| formula | symmetry | system | method | result |
|---|---|---|---|---|
| wurtzite AlN | P63mc | Sc on Al's site next to a vacancy of Al, charge -2, spin 1/2, about C1 symmetry, nucleus: N with 4 Al at 1.89 to 1.90 Å, 2.89 Å from the atom with the most spin | PBEsol on HSE06 geometries | isotropic ¹⁴N hyperfine coupling a 3.11 MHz; axial ¹⁴N hyperfine coupling b (A∥ = a + 2b) 2.13 MHz; quadrupole coupling eQVzz/h of ¹⁴N -0.06 MHz; net spin on the atom (in its Voronoi cell) 0.039 electrons |
| boron nitride | F4̄3m | B_N defect, charge -1, spin 1/2, about C3v symmetry, nucleus: N with 4 B at 1.55 to 1.57 Å, 2.64 Å from the atom with the most spin, mean of 3 alike | hybrid DFT (HSE06) | isotropic ¹⁴N hyperfine coupling a 4.95 MHz; axial ¹⁴N hyperfine coupling b (A∥ = a + 2b) 1.81 MHz; quadrupole coupling eQVzz/h of ¹⁴N 0.27 MHz; field-gradient asymmetry η 0.36; net spin on the atom (in its Voronoi cell) 0.025 electrons; net s spin on the atom (in its PAW sphere) 0.002 electrons |
| gallium(III) nitride | - | Mg_Ga–Fe_Ga complex, charge 0, spin 2, about Cs symmetry, nucleus: N with 1 Fe at 1.93 Å and 3 Ga at 1.96 to 1.98 Å, 1.93 Å from the atom with the most spin | PBEsol on HSE06 geometries | isotropic ¹⁴N hyperfine coupling a 4.78 MHz; axial ¹⁴N hyperfine coupling b (A∥ = a + 2b) 1.20 MHz; net spin on the atom (in its Voronoi cell) 0.156 electrons |
| sinoite (disilicon dinitride oxide) | - | P_Si–F_O complex, charge +1, spin 1/2, about C1 symmetry, nucleus: N with 1 P at 1.64 Å and 2 Si at 1.76 to 1.77 Å, 1.64 Å from the atom with the most spin | PBEsol on HSE06 geometries | isotropic ¹⁴N hyperfine coupling a 14.8 MHz; axial ¹⁴N hyperfine coupling b (A∥ = a + 2b) 5.40 MHz; quadrupole coupling eQVzz/h of ¹⁴N -2.52 MHz; net spin on the atom (in its Voronoi cell) 0.100 electrons |